moly disulfide, 2D form, bilayer, 0° twist, S atop S by rev-vdW-DF2 -> ionization energy 5.91 eV
orthorhombic TiSnSi2Ge4 (space group P2221), SL with (m, n) = (2, 2) by PET-MAD-S 1.6 (machine-learned potential) -> Voigt–Reuss–Hill shear modulus 20.72 GPa, VRH Young's modulus 56.21 GPa
tetragonal ordered Zr0.5Ti0.5N (space group P4/nmm), SL with (m, n) = (4, 4) by vdW-DF-cx -> electronic density of states near the Fermi level (within about 0.4 eV) 0.382 states/eV per atom
tetragonal PdRh (space group P4/mmm), SL with (m, n) = (1, 1) by DFT (LDA) -> cell volume per atom 13.8 Å^3/atom
orthorhombic Mg2Zn2S3Te (space group Pmm2) by DFT-PBE -> direction-averaged hole mass m_h (harmonic mean) 0.594 m₀
vanadium(IV) telluride, 2D form, bilayer, one layer rotated by 180°, Te over deeper-lying Te by DFT (LDA) -> electronic density of states near the Fermi level (within about 0.2 eV) 0.877 states/eV per atom, largest on-site spin moment 0.043 μB
cubic Ta2MoCo (space group Fm-3m) by DFT-PBEsol -> total magnetic moment per atom 0.24 μB/atom
InGaSeTe, 2D form, bilayer, 0° twist, Se atop Te by r2SCAN+D3(BJ) (remark: doubtful) -> E_vac − E_CBM 4.42 eV